Computed values

Mo substituting for Al at the Σ3 (112)[1-10] symmetric tilt grain boundary in CsCl-type NiAl (1.24 solute atoms per nm²) was studied in DFT (r2SCAN) (remark: not checked against measurements), where its minimum E_seg with respect to an equivalent bulk NiAl site (negative if bound) equals -0.27 eV.